Computed values

At the PET-OMAD-S (machine-learned potential) level, LaY5O9 (Cm) (+0.8% biaxial strain in the (001) plane) shows a volume of 14.1 Å3/atom.
According to r2SCAN, GeGa₂Te₄ (R-3m, No. 166) has a volume of 28.4 Å3/atom.